compound & space group & functional & elastic constant C44 [GPa] \\
\hline
Ge3 Si2 Sn1 & P3m1, #156 & PET-MAD-S 1.6 (machine-learned potential) & 32.62 \\